1. 4H-silicon carbide, Pt(i), 4H polytype, charge +1, spin 1/2, about C1 symmetry, nucleus: Si with 3 C at 1.79 to 2.03 Å and 1 Pt at 2.14 Å, 2.95 Å from the atom with the most spin: HSE06 (remark: the isotropic part lacks core polarization) ²⁹Si a_iso -40.1 MHz, ²⁹Si dipolar hyperfine coupling T (A∥ = a_iso + 2T) -2.98 MHz
2. β-silicon nitride (#176), V(N)–Hf(Si) pair, charge -2, spin 1/2, on the N site with 3 Si at a mean 1.74 Å, about Cs symmetry, nucleus: Si with 4 N at 1.71 to 1.75 Å, 5.2 Å from the atom with the most spin, mean of 2 alike: HSE06 (remark: the isotropic part lacks core polarization) ²⁹Si a_iso -4.92 MHz, ²⁹Si dipolar hyperfine coupling T (A∥ = a_iso + 2T) -0.42 MHz
3. diamond cubic Si (Fd-3m), Bi on Si's site next to a vacancy of Si, charge -1, spin 1, about C3v symmetry, nucleus: Si with 4 Si at 2.36 to 2.37 Å, 2.36 Å from the atom with the most spin, mean of 6 alike: PBEsol on HSE06 geometries (remark: the isotropic part lacks core polarization) ²⁹Si a_iso -3.98 MHz, ²⁹Si dipolar hyperfine coupling T (A∥ = a_iso + 2T) -1.92 MHz
4. alpha-quartz SiO2 (P3221), As on Si's site next to S on O's site, charge 0, spin 1/2, about C1 symmetry, nucleus: Si with 4 O at 1.61 to 1.62 Å, 3.96 Å from the atom with the most spin: HSE06 (remark: the isotropic part lacks core polarization) ²⁹Si a_iso -11.6 MHz, ²⁹Si dipolar hyperfine coupling T (A∥ = a_iso + 2T) -0.79 MHz